Computed values

compound, system, method, remark, result
the reaction CH3NCH2* → CH3NCH* + H* on Si-terminated NiSi2(111), -, optB88-vdW//rev-vdW-DF2, not checked against measurements, reaction energy (each species adsorbed separately) 0.35 eV
surface reaction TiHBr3* → TiBr3* + H* on the Al-terminated γ-TiAl(110) surface, -, optB88-vdW//rev-vdW-DF2, this method puts whole depositions too far uphill, reaction energy (each species adsorbed separately) -0.01 eV
clean W(110), "reaction Si2Cl6 → Si(SiCl3)Cl2* + Cl* at a full inhibitor layer of butanethiol (bound by BuSH → C4H9* + S* + ½ H2; 2.7 per nm²), less one molecule per cell,, lateral cell area: 1.48 nm²", rev-vdW-DF2//r²SCAN+rVV10, not checked against measurements, reaction energy (from the separated reactants to the adsorbed products) -2.24 eV
Ir(acac)2* → Ir(CH3C(O)CC(CH3)O)(acac)* + H* on Ir(211), acac: acetylacetonate, rev-vdW-DF2, this method puts whole depositions too far uphill, reaction energy (each species adsorbed separately) -0.57 eV
bare TiN(100), "reaction Mo(NtBu)2(NMe2)2 → Mo(NtBu)2(NMe2)* + NMe2* (Mo(NtBu)2(NMe2)2 = bis(tert-butylimido)bis(dimethylamido)molybdenum) at a full inhibitor layer of trimethoxy(propyl)silane (bound by Si(nPr)(OMe)3 → SiC5H13O2* + CH3O*; 1.7 per nm²), less one molecule per cell,, 1.78 nm² cell", r²SCAN+rVV10, not checked against measurements, reaction energy (from the separated reactants to the adsorbed products) -1.79 eV
reaction Al(EtCp)(CH3)* → Al(CH3)* + (EtCp)* on Al/Ni-terminated NiAl(110), -, RPBE//rev-vdW-DF2, this method puts whole depositions too far uphill, reaction energy (each species adsorbed separately) 0.13 eV
clean Mo(110), "reaction [CH3O3S]* + MoCl5 → Cl* + [CH3O3S]MoCl4* at a full inhibitor layer of methanesulfonic acid (bound by MeSO3H → CH3SO3* + ½ H2; 5.9 per nm²), lateral cell area: 1.54 nm²", rev-vdW-DF2//r²SCAN+rVV10, not checked against measurements, reaction energy (from the separated reactants to the adsorbed products) 0.08 eV
the reaction AlCl* + H* → Al* + HCl* on Al/Sc-terminated Al3Sc(111), -, optB88-vdW//rev-vdW-DF2, this method puts whole depositions too far uphill, reaction energy (each species adsorbed separately) 1.78 eV
amorphous InGaZnO4 with 6.9 OH per nm², "reaction O-H* + O-Hf(NMe2)3* → (O)2Hf(NMe2)2* + HNMe2 (later ligand exchange; following O-H* + Hf(NMe2)4 → O-Hf(NMe2)3* + HNMe2; the grafted Hf is bonded to one O and one OH of the surface), 1.16 nm² cell", rev-vdW-DF2//r²SCAN+rVV10, not checked against measurements; may be largely strain; one patch of a glass that a learned potential made; other bonds change too, "reaction energy (to the separated products) 0.01 eV; reaction energy (to the adsorbed products, before desorption) -0.80 eV; desorption energy of the gaseous product 0.82 eV"
CNC(CH2)NC(a) → CH2CNC(a) + CN(a) on nitrogen-precovered ruthenium (0001) at 3.9 N nm⁻², simulation cell of 1.02 nm² in the surface plane, RPBE//rev-vdW-DF2, "not checked against measurements; the layer rearranges into a higher form than its reference, and a lower one may exist; the search may have missed a lower arrangement of the layer", reaction energy (each species adsorbed separately) 0.12 eV
"amorphous SiO2 with a methylated surface, used as a model of SiOCH, having 2.8 Si-CH3 and 1.4 OH per square nanometer", "reaction RuCpEt(CO)2 → Ru(C5H5)Et(CO)* + CO (RuCpEt(CO)2 = dicarbonyl(cyclopentadienyl)(ethyl)ruthenium) at a full inhibitor layer of (dimethylamino)trimethylsilane (bound by SiMe3(NMe2) + H* → SiC3H9* + C2H7N; 0.7 per nm²), lateral cell area: 1.45 nm²", rev-vdW-DF2//r²SCAN+rVV10, not checked against measurements; one patch of a glass that a learned potential made; the slab may have a lower form, reaction energy (from the separated reactants to the adsorbed products) 1.60 eV
amorphous HfO2 surface bearing 6.7 OH groups per nm², "reaction O-H* + Hf(MeCp)2Me(OMe) → O-Hf(MeCp)2(OMe)* + CH4 (Hf(MeCp)2Me(OMe) = methoxo(methyl)bis(methylcyclopentadienyl)hafnium) at a full inhibitor layer of butanethiol (bound by BuSH + OH* → C4H9S* + H2O; 3.3 per nm²), lateral cell area: 1.19 nm²", rev-vdW-DF2//r²SCAN+rVV10, "not checked against measurements; a surface atom is drawn up, over an unknown barrier; one patch of a glass that a learned potential made", reaction energy (from the separated reactants to the adsorbed products) -0.43 eV
reaction Ru(CH3C(CH)C(CH2)CH3)* → Ru* + CH3C(CH)C(CH2)CH3* on Ru/Si-terminated CsCl-type RuSi(110), -, r²SCAN+rVV10//rev-vdW-DF2, this method puts whole depositions too far uphill, reaction energy (each species adsorbed separately) 0.81 eV
amorphous Al2O3 with 7.2 OH per nm², "reaction [C6H5O]* + MoCl5 → Cl* + [C6H5O]MoCl4 at a full inhibitor layer of phenol (bound by phenol + OH* → C6H5O* + H2O; 3.6 per nm²), 1.11 nm² cell", HSE06-D3(BJ)//r²SCAN+rVV10, not checked against measurements; one patch of a glass that a learned potential made; the slab has a lower form, reaction energy (from the separated reactants to the separated products) 0.48 eV
the reaction Ir(acac)3* → Ir(acac)2* + acac* on Si-terminated IrSi(011) (axes b < a < c), acac: acetylacetonate, optB88-vdW//rev-vdW-DF2, this method puts whole depositions too far uphill, reaction energy (each species adsorbed separately) -3.14 eV
reaction Rh(cyclo[CH2CH2CHCHCH2CHCHCH])(EtCp)* → Rh(EtCp)* + cyclo[CH2CH2CHCHCH2CHCHCH]* on Rh(211), -, RPBE//rev-vdW-DF2, this method puts whole depositions too far uphill, reaction energy (each species adsorbed separately) -1.53 eV
"amorphous Si3N4, surface groups: 4.3 NH2/nm² + 4.3 NH/nm²", "reaction MoCl5 → MoCl5* (in which the surface's Si-N bond parts), lateral cell area: 1.16 nm²", optB88-vdW//r²SCAN+rVV10, not checked against measurements; its edge-sharing tetrahedra may be unusually reactive; one patch of a glass that a learned potential made; the slab has a lower form, reaction energy (from the separated reactants to the adsorbed products) -1.64 eV
the reaction CH3CH(CH3)CH3* → CH3C(CH3)CH3* + H* on Mo/N-terminated β-Mo2N(001), -, optB88-vdW//rev-vdW-DF2, not checked against measurements, reaction energy (each species adsorbed separately) 0.03 eV
the reaction CH3C(CH3)(O)N* → CH3C(CH3)N* + O* on Cu(111), -, optB88-vdW//rev-vdW-DF2, not checked against measurements, reaction energy (each species adsorbed separately) -0.60 eV
reaction Mo(CH3NCH2)(N(CH3)2)3* → Mo(N(CH3)2)3* + CH3NCH2* on Si-terminated tetragonal MoSi2(112), -, optB88-vdW//rev-vdW-DF2, this method puts whole depositions too far uphill, reaction energy (each species adsorbed separately) -1.64 eV
otherwise H-terminated Si(110), "reaction SbCl3(g) → SbCl2* + Cl* (dissociative adsorption) at two bonded surface atoms (bare Si and bare Si), 1.25 nm² slab cell", HSE06-D3(BJ)//r²SCAN+rVV10, not checked against measurements, reaction energy (from the separated reactants to the product) -3.17 eV
amorphous TiO2 surface bearing 4.1 OH groups per nm², "reaction O-H* + HfCl4 → O-HfCl3* + HCl at a full inhibitor layer of ethanol (bound by EtOH + OH* → C2H5O* + H2O; 4.1 per nm²), less one molecule per cell,, lateral cell area: 1.46 nm²", optB88-vdW//r²SCAN+rVV10, not checked against measurements; one patch of a glass that a learned potential made, reaction energy (from the separated reactants to the separated products) -0.61 eV
reaction CN* → C* + N* on Al-terminated RuAl(100), -, RPBE//rev-vdW-DF2, not checked against measurements, reaction energy (each species adsorbed separately) 1.01 eV
"hydrogenated amorphous silicon, with 10% H (modelled as H12Si108)", "reaction Si-Si + H2 → Si-H + H-Si of one molecule with one Si-Si bond, at one 2.34 Å bond picked for a low transition state, with the attacked Si bonded to 4 Si, and the leaving Si to 4 Si at angles of 93°, 104° and 139° to the bond", r²SCAN+rVV10, this method missed its lab check on reaction energies; a learned potential made the glass; some cells of the glass have a lower form, "reaction energy (from the free gas and the empty glass, negative if favourable) 0.19 eV"